Formula	Space group	Method	Formation energy from the elements [eV atom⁻¹]
monoclinic CrCl2F	C2/m	r2SCAN+rVV10	-2.04